the gas-phase protonolysis TS for ReCl5 + (CH3)3CNH2 → Re((CH3)3CNH)Cl4 + HCl (reaction in the triplet state) was studied in ωB97X-V, where its r_Re–Cl (breaking bond) equals 2.73 Å, its Mayer bond index of the breaking Re···Cl bond equals 0.44, its r_H–N (breaking bond) equals 1.49 Å, its Mayer bond index of the breaking H···N bond equals 0.23, its Re-N distance (forming bond) equals 1.98 Å and its Mayer bond order (MBO) of the Re–N bond being formed equals 0.97.